Calculated properties

Calculations on Al on B's site in h-BN in P63/mmc (net spin 1 μB at charge -1 and 0 μB at charge -2) with HSE06 (remark: one charge is never the lowest (negative U)) yield a (−/2−) thermodynamic transition level above the valence band edge of 5.14 eV and a (−/2−) thermodynamic transition level below the conduction band edge of 0.40 eV. With optB88-vdW//rev-vdW-DF2, we obtain for the reaction Ru(PhEt)(chd)* → Ru(PhEt)* + chd* on Ru(10-11) (PhEt: ethylbenzene, chd: 1,3-cyclohexadiene) (remark: the same calculation in rev-vdW-DF2 missed its lab check; only an estimate, as no saddle converged) a transition-state energy referenced to the vapor-phase reactant of 0.43 eV. With r2SCAN+rVV10 on r2SCAN geometries, we obtain for an added Na atom in a-GeSe (charge +1, mean over cells) (remark: not checked against measurements; a learned potential made the glass) a migration barrier over 10 Å from the lowest-energy site of 0.74 eV. With r2SCAN on r2SCAN+rVV10 geometries, we obtain for an O atom (in C8H19HfO3; bonded to C and Hf, and to Hf of the surface) of the adsorbed product of the step O-Hf(OtBu)3* + H2O → O-Hf(OH)(OtBu)2* + tBuOH (earlier: Hf(OtBu)4 binds at O-H and loses OtBu as tBuOH) on hydroxylated (1̄11) face of monoclinic-phase HfO₂ bearing 2.3 terminal and 2.3 bridging OH groups per square nanometer (coverage 0.76 per nm²) (remark: the product may have lower forms) a Bader atomic charge q(O) in the electronic ground state of -1.23 e, a Bader atomic charge q(O) in the core-hole final state, hole charge counted of -0.73 e and an increase in the adsorbate's Bader electron population with the core hole (an overestimate of the charge transfer) of 0.21. With DD-r2SCAN, we obtain for a Be_Al-Hf_Al pair in wurtzite AlN in P6₃mc, #186 (in its lowest form at each charge) (remark: not checked against measurements) a ΔV_rel (q = -1, EF = EV) of 5.1 Å³, a relaxation volume of the defect with charge -1, electron chemical potential at the CBM of -1.9 Å³, a strain derivative of the defect formation energy, dE_f/dε, for biaxial tension in the (001) plane, q = -1, EF at the VBM of -265 meV/%, a strain derivative of the defect formation energy for uniaxial stress along [100] (tensile strain positive), charge state -1, EF at the VBM, minimum over defect orientations of -104 meV/% and a max ∂E_form/∂ε for [100] uniaxial stress, tension positive, maximum taken over orientations, charge state q = -1, εF = VBM of -87 meV/%. Calculations on O on N's site with added H near the interface of Al2O3 on GaN(0001) (0.9 Å into the GaN from interface 1, the Ga face, (0001), of GaN against Al2O3) with TASK (remark: one site in one model; shallow levels aren't counted) yield a most stable defect charge state with the Fermi energy at the valence-band maximum of GaN of 2 e and a q (EF at GaN CBM) of 0.00 e. With r2SCAN, we obtain for an O atom (bonded to 1 Ga and 3 Zn; 3.27 Å from the defect) at an O vacancy (charge 0; the missing O was bonded to 1 Ga and 3 Zn; nearest metals Zn at 1.4 Å, Zn at 1.8 Å, Zn at 1.9 Å, Ga at 3.0 Å and Zn at 3.4 Å) in amorphous Ga-Zn oxide (Ga:Zn = 1:5) (remark: such values missed their lab check; a learned potential made the glass; includes a lasting rearrangement of the glass) a ¹⁷O QCC (C_Q) of -1.12 MHz and an electric field gradient asymmetry parameter of 0.78. With PBEsol (partly with r2SCAN force constants) + T-matrix and Boltzmann transport, we obtain for the point defect Cr_Zn in wurtzite ZnO (charge +1, 3 unpaired electrons, no free-carrier scattering, 1e20 defects/cm³, averaged over directions) (remark: the same calculation in r2SCAN missed its lab check on dopants that give free carriers; the defect's scattering is probably a little low; leaves out scattering by the defect's spin or reorientation; the force constants are rough; sensitive to a small gap between the defect's levels) a phonon thermal conductivity at 200 K of 41.2 W/mK, a phonon thermal conductivity at 400 K of 22.0 W/mK and a phonon thermal conductivity at 600 K of 14.7 W/mK. With PBEsol, we obtain for migration of the nickel interstitial in Cu₂O in Pn3̄m, #224 (path: the lowest for long-range travel, charge +1) (remark: a rival form or path lies close; not checked against measurements) a migration volume ΔVm = ∂Em/∂P of -6.9 Å³. With rev-vdW-DF2, we obtain for AlH(CH₃)₂* → Al(CH₃)₂* + H* on O-precovered, Al-terminated RuAl(100) (16.7 O/nm²) (1.07 nm² cell) (remark: this method missed its lab check on clean surfaces' barriers; the surface itself rearranges; the layer rearranges into a lower form than its reference; an adsorbed state may be short-lived; the layer has a lower arrangement that the search missed; only an estimate, as no saddle converged) a reverse reaction barrier with respect to separately adsorbed products of 1.77 eV. With r2SCAN+rVV10, we obtain for the reaction BaI* + F* + SiI4(g) → BaI2* + SiFI3(g) at a top Ba atom (originally bonded to 7 F) on BaF2(111) (1.48 nm² cell) (remark: not checked against measurements; a state may be metastable) an energy change on ligand uptake of -0.75 eV. With r2SCAN-D4/SMD//B3LYP-D4, we obtain for the H₃PO₄-aided aqueous reaction of water with the SiO₂ model cluster Si(OSiH₃)(OH)F-OSiH₃ that breaks the Si–O bond (3 further explicit waters, etchant at 1 mol/L, associative path) (remark: this method missed its lab check) a Gibbs free energy of TS3 (H transfer) relative to the separated reactants at 25 °C of 41.5 kJ mol⁻¹. Calculations on an O atom (bonded to 3 Ga; 2.73 Å from the defect) at an O vacancy holding one H (charge +1; as H on metal; the missing O was bonded to 3 Ga; nearest metals Ga at 1.7 Å, Ga at 2.1 Å, Ga at 3.0 Å, Ga at 3.0 Å and Zn at 3.1 Å) in amorphous Ga-Zn-O with Ga:Zn = 2:1 with r2SCAN (remark: such values missed their lab check; a learned potential made the glass) yield a ¹⁷O QCC (C_Q) of 5.75 MHz and an electric field gradient asymmetry parameter of 0.18. Calculations on the aqueous-phase reaction of H2O with GeH₂(GeH₃)-GeH₃ (Ge cluster model) that breaks the Ge-Ge bond (2 further explicit waters, in pure water, direct path with no adduct) with ωB97M-V/SMD//B3LYP-D4 (remark: this method missed its lab check) yield a reactant complex (RC) electronic energy relative to infinitely separated reactants of -22.1 kJ mol⁻¹, an electronic energy of the first transition state relative to the separated reactants (Ge-O forms, Ge-Ge breaks and H transfer) of 140.8 kJ/mol, a relative electronic energy of the bond-cleaved intermediate with a new group on the central atom (separated reactants as zero) of 124.8 kJ mol⁻¹, a TS2 electronic energy (2 × H transfer, vs. free reactants) of 129.5 kJ mol⁻¹ and a relative electronic energy of the product complex (separated reactants set to zero) of 1.4 kJ mol⁻¹. Calculations on gaseous SeMe(tBu) (name: (tert-butyl)(methyl)selenium) with ωB97M-V//ωB97X-D3(BJ) (remark: not checked against measurements; the ion is at best metastable) yield an adiabatic electron affinity (anion is a weakly bound complex of fragments) of -0.49 eV. Calculations on oxygen interstitial close to the amorphous Al₂O₃/amorphous SiO₂ interface (0.1 Å into the amorphous SiO2 from interface 2, bonded to 1 Al + 1 O at charge +1, bonded to 3 Al at charge -2) with HSE06 (remark: one site in one model) yield a net spin magnetic moment in charge state -2 of 0.00 μ_B, a shortest bond length of the O atom, to Al, charge state -2 of 1.741 Å and an IAO charge of the O atom, charge state -2 of -0.92 e. Calculations on a free-standing 4.91 nm thick (110) film of Mo in Im-3m (22 atomic layers, 300 K, current along [1-1-1]) with RPBE on rescaled r2SCAN geometries (remark: not checked against measurements) yield a G_ball/W of 78.1 G₀/nm, an area-specific ballistic conductance G_bal/A of 1.23 ×10¹⁵ S/m², a ballistic conductance per unit area normalised by its bulk value of 1.00 and a (σ/τ)/(σ/τ)_bulk at equal constant τ of 0.906. With PBE0-D3(BJ)/SMD//B3LYP-D4, we obtain for H₃PO₄-promoted Si–O hydrolysis in water of Si(CH₃)F₂-OSiH₃ (a cluster model of low-k organosilicate glass) (3 further explicit waters, etchant at 1 mol/L, associative path) (remark: this method missed its lab check; in ωB97M-V/SMD it lies below a neighboring minimum, so is no barrier from that side) a Gibbs free energy change from the isolated reactants to the second transition state (hydrogen transfer) at 25 °C of 54.6 kJ mol⁻¹. Calculations on B on C's site next to P on C's site in 4H-SiC in P63mc (4H polytype, charge +1, spin 1/2, on the quasi-cubic site of C and the quasi-cubic site of C, about C1 symmetry, nucleus: C with 4 Si at 1.88 to 1.90 Å, 3.07 Å from the atom with the most spin) with DD-PBE0 on HSE06 geometries yield an isotropic HFCC for ¹³C of 16.0 MHz, a ¹³C anisotropic hyperfine parameter b (A∥ = a + 2b) of 7.85 MHz and a Voronoi spin population of the atom of 0.073 electrons. With r2SCAN ΔSCF on HSE06 geometries, we obtain for a Si atom (bonded to 2 O at 1.59 to 1.67 Å, 1 C at 2.02 Å and 1 Si at 2.63 Å; 1.4 Å from the defect's centre; 1.5 Å into the amorphous SiO2 from the interface at the C face (000-1) of 4H-SiC) at an O vacancy (charge 0; 2.5 Å into the amorphous SiO2 from the interface at the C face (000-1) of 4H-SiC) in a stack of SiO₂/4H-SiC structure with polar interfaces (remark: atoms' shifts narrowly missed their lab check; one small model of the interface; the frozen core made Si's shifts 12% too large in test molecules; includes this model's interface dipole) a Si 2p BE shift (reference: mean peak position inside defect-free 4H-SiC) of 1.44 eV. Calculations on a Ge_La-Oᵢ pair in hexagonal La₂O₃ (charge +2, spin 1/2, about C1 symmetry, nucleus: La with 7 O at 2.34 to 2.81 Å, 4.78 Å from the atom with the most spin) with HSE06 (remark: the isotropic part lacks core polarization) yield a ¹³⁹La A-tensor principal component (smallest in magnitude) of 5.49 MHz, an intermediate-magnitude principal value of the ¹³⁹La hyperfine tensor of 5.59 MHz and a principal ¹³⁹La hyperfine coupling of largest magnitude of 9.68 MHz. With harmonic transition-state theory on RPBE//rev-vdW-DF2, we obtain for SiH₂Cl₂* dissociating into SiHCl₂* and H* on Ru/Si-terminated RuSi (CsCl type) (110) precovered with 2.1 trimethylenemethane per square nanometre (0.97 nm² cell, tmm: trimethylenemethane) (remark: the surface itself rearranges; the layer rearranges into a higher form than its reference, and a lower one may exist) a log10 of the reverse rate coefficient in s⁻¹ per surface site at 300 °C, for unit coverages of the reacting species of 4.9 and a log10 of the reactive sticking coefficient at 300 °C, neglecting site blocking by the layer of -6.0. With PBEsol ΔSCF on r2SCAN geometries, we obtain for a Mg_Ti-Nb_Ti pair in antiferrodistortive SrTiO₃ (charge -1, atom: Nb with 6 O at 1.90 to 2.01 Å, part of the defect) (remark: such values missed their lab check, which had only other elements) a Nb 3d binding energy minus that of niobium substituting for titanium in charge state +1 of -0.07 eV. Calculations on polar orthorhombic (Pca21) ZrO2 with Mg on 3.12% of the cation sites, compensating vacancies on 1.56% of the O sites and uncompensated vacancies on 3.12% of the O sites (stress-free, one quasi-random Zr31MgO61 cell) with PBEsol (remark: not checked against measurements) yield a calculated electronic band gap (counting any defect levels) of 1.24 eV. Calculations on S on Ge's site next to Sn on Ge's site in diamond-cubic Ge in Fd-3m (at the measured lattice, charge +2, atom: S with 3 Ge at 2.49 to 2.50 Å and 1 Sn at 2.65 Å, part of the defect) with r2SCAN ΔSCF (remark: such values missed their lab check, which had only other elements; one k-point can split like atoms by about 0.3 eV; less sure, as charge may have moved towards the hole) yield a S 2p binding energy minus that of sulfur substituting for germanium in charge state 0 of 1.12 eV and a core-hole screening contribution to the S 2p binding-energy shift with respect to substitutional S_Ge with charge 0 of -0.12 eV. With PBEsol ΔSCF on r2SCAN+rVV10 geometries, we obtain for a Cl atom (bonded to Hf; one of 4 alike) of intact adsorbed HfCl4 on (0001) face of beta-Si₃N₄ with surface densities of 6.0 nm⁻² F and 6.0 nm⁻² NH (coverage 0.67 per nm²) (remark: not checked against measurements) a ΔBE(Cl 2p3/2) vs. Cl bonded to Hf in HfCl₄(g) of -1.45 eV. Calculations on the point defect Cd_Sn in tetragonal rutile SnO₂ (net spin 2 μB at charge 0 and 1 μB at charge -1) with r2SCAN (remark: such energies were too low in their lab check) yield a vertical photoluminescence energy for electron capture at charge 0 of 0.88 eV and an E_abs for hole photoemission to the valence band from q = 0 (vertical) of 0.89 eV. Calculations on SiH₃SiH₂ adsorbed on the Si-terminated Mo₃Si(110) surface pre-covered by 14.8 F nm⁻² (1.35 nm² cell) with rev-vdW-DF2 (remark: the surface itself rearranges; the layer rearranges into a higher form than its reference, and a lower one may exist; the layer has a lower arrangement that the search missed; may include a further rebuilding of the surface) yield a d_min(Si_ads-Si_surf) of 2.30 Å, a smallest bond length between Si of the adsorbate and Mo of the surface of 2.76 Å, a smallest bond length between H of the adsorbate and Mo of the surface of 1.92 Å, a longest Si–H bond in the adsorbed species of 1.57 Å and a silicon–silicon bond length in the adsorbate of 2.36 Å. Calculations on the band of the antisymmetric Si-Cl stretch of Cl bonded to Si (mixed with the skeletal bend at Si bonded to three Cl and O; 3 modes per cell) at the reacting site after the step Hf-O-H* + SiCl4 → Hf-O-SiCl3* + HCl (earlier: HfCl4 binds at O-H and loses Cl as HCl, then H2O replaces the grafted group's Cl with OH, releasing HCl (three times)) on (101) surface of α-cristobalite SiO₂ with 4.9 Q³ silanols/nm² (1.6 nm² cell) with PBEsol (remark: another conformer than in r2SCAN+rVV10; the product may have lower forms) yield an average bond length for the stretching mode of 2.034 Å. Calculations on a Be_Ga-Va_Ga pair in zinc blende GaAs in F4̄3m, #216 (charge -1, Cs symmetry, atom: the defect's Be, with 4 As as neighbours) with r2SCAN (remark: the ground state's spin is unsure; a nearby empty level may soften the modes too much) yield a highest single-atom vibrational wavenumber with all other atoms frozen of 457 cm-1, a second-highest vibrational wavenumber from the single-atom partial Hessian (all other atoms frozen) of 451 cm-1 and a lowest principal Einstein frequency of the atom with the rest of the lattice held fixed of 416 cm-1. With LC-ωPBE-D3(BJ)/SMD//B3LYP-D4 with no outer waters, we obtain for the aqueous conversion of [Co(C3H3O4)(H2O)5]²⁺ (octahedral, singlet, ligand bound by 1 carboxyl O, protonated at carboxyl O) to [Co(C3H3O4)(H2O)4]²⁺ (octahedral, singlet, ligand bound by 2 carboxyl O, protonated at carboxyl O) (balanced by liquid water; ligand, in any protonation state: malonate) (remark: not checked against measurements) a change in standard Gibbs free energy at 25 °C of -1.9 kJ mol⁻¹. With r2SCAN on PBEsol geometries, we obtain for Mo randomly substituted for Hf in HfN in Fm3̄m, #225 (12.0 per 100 lattice sites, or 24% of the Hf sites) an approx. Hf share of PDOS(EF) of 45 %, an approx. N share of PDOS(EF) of 14 % and an approx. Mo share of PDOS(EF) of 41 %.